Q: What does PBEsol give for HfZrO4 (space group P21)?
A: The electron band mass is 1.33 m_e.